Calculated properties

1. FeSi-type RuSi [P2₁3, #198], interstitial platinum: r²SCAN nearest-neighbor Pt-Si distance (charge state +1) 2.17 Å, nearest-neighbor Pt-Si distance (charge state -1) 2.18 Å, nearest-neighbor Pt-Si distance (charge state -2) 2.17 Å